First-principles data

the reaction Rh(CH2CHCHCH2)(Cp)* → Rh(Cp)* + CH2CHCHCH2* on Rh(211) precovered with 1.7 (Cp) per nm² (1.78 nm² cell) was studied in harmonic transition-state theory on r2SCAN+rVV10//rev-vdW-DF2 (remark: the same calculation in rev-vdW-DF2 missed its lab check on clean surfaces' barriers; the layer rearranges into a higher form than its reference, and a lower one may exist; the search may have missed a lower arrangement of the layer; the slab's lower magnetic state isn't used; may be too fast, as any rise to the separated fragments isn't counted), where its log₁₀ of the forward rate constant kf (s⁻¹) at 200 °C equals 9.2, its log₁₀ of the forward rate constant kf (s⁻¹) at 300 °C equals 9.9, its log₁₀ of the forward rate constant kf (s⁻¹) at 400 °C equals 10.3 and its log10 of the unblocked reaction probability per gas-surface encounter at 300 °C (no blocking by the layer) equals 0.0. Within harmonic transition-state theory on r2SCAN+rVV10//rev-vdW-DF2, the decomposition of surface-bound CH3N(CH3)CH2CHN(CH3)CH3 to surface-bound CH3N(CH3)CH2CH and N(CH3)2 on aluminum-terminated NiAl(100) (remark: the same calculation in rev-vdW-DF2 missed its lab check on barriers) is found to have a log₁₀ of the forward rate constant kf (s⁻¹) at 200 °C of 5.5, a log₁₀ of the forward rate constant kf (s⁻¹) at 300 °C of 7.0, a log₁₀ of the forward rate constant kf (s⁻¹) at 400 °C of 8.0 and a common logarithm of the rate constant of the back reaction in s⁻¹ per site, at 300 °C and unit coverages of -7.6. the reaction Al(CH3)BrCl* → AlBrCl* + CH3* on Al-terminated D0₂₃-ZrAl3(110) was studied in harmonic transition-state theory on RPBE//rev-vdW-DF2, where its log₁₀ of the forward rate constant kf (s⁻¹) at 200 °C equals 8.4, its log₁₀ of the forward rate constant kf (s⁻¹) at 300 °C equals 9.0, its log₁₀ of the forward rate constant kf (s⁻¹) at 400 °C equals 9.5, its common logarithm of the rate constant of the back reaction in s⁻¹ per site, at 300 °C and unit coverages equals 10.3 and its log10 of the reactive sticking probability at 300 °C equals 0.0. H2* → 2 H* on Cp-precovered Ir(211) (2.2 Cp/nm²) (1.82 nm² cell) was studied in harmonic transition-state theory on RPBE//rev-vdW-DF2 (remark: it may split as it lands; the saddle is mainly another motion than the bond's breaking), where its log₁₀ of the forward rate constant kf (s⁻¹) at 200 °C equals 9.9, its log₁₀ of the forward rate constant kf (s⁻¹) at 300 °C equals 10.3 and its log₁₀ of the forward rate constant kf (s⁻¹) at 400 °C equals 10.5. Within harmonic transition-state theory on RPBE//rev-vdW-DF2, the reaction MoH2Cp2* + H* → MoH2(Cp)* + CpH* on Mo(321) precovered with 10.8 H per nm² (1.67 nm² cell) (remark: an adsorbate's ring lies on the surface, and has nearly left its metal; a lower path, on which other bonds change too, may exist; only an estimate, as no saddle converged; may be too fast, as any rise to the separated fragments isn't counted) is found to have a log10 of the forward rate constant in s⁻¹ at 200 °C, per site at unit coverages of -4.0, a log10 of the forward rate constant in s⁻¹ at 300 °C, per site at unit coverages of -0.9 and a log10 of the forward rate constant in s⁻¹ at 400 °C, per site at unit coverages of 1.3. the reaction Ru(CH2CHCHCH2)(PhEt)* → Ru(cyclo[C(CHCH3)CHCHCHCHCH])(CH2CHCHCH2)* + H* on Ru(0001) precovered with 7.5 CO per nm² (1.59 nm² cell, PhEt: ethylbenzene) was studied in harmonic transition-state theory on rev-vdW-DF2 (remark: this method missed its lab check on clean surfaces' barriers; an adsorbate's ring lies on the surface, and has nearly left its metal; an adsorbed state may be short-lived; may be too fast, as any rise to the separated fragments isn't counted), where its log₁₀ of the forward rate constant kf (s⁻¹) at 200 °C equals 7.2, its log₁₀ of the forward rate constant kf (s⁻¹) at 300 °C equals 8.3 and its log₁₀ of the forward rate constant kf (s⁻¹) at 400 °C equals 9.1.